Simulation summary

Within PBE+D3(BJ)-ATM, rutile (TiO₂) (uniaxial [001] strain of -1.6%) is found to have a hole mass (harmonic mean over directions) of 4.469 m_e, an energy relative to the unstrained cell of 3.304 meV/atom and a uniaxial stress, positive in tension of -6.349 GPa. In the lab, unstrained TiO2 (anatase, I41/amd) shows a hole mass of 0.8 m_e.
triclinic CsSrBr₃ (P1) (at 2 gigapascals) was studied in PBE (remark: doubtful), where its hole mass (harmonic mean over directions) equals 1.540 m_e.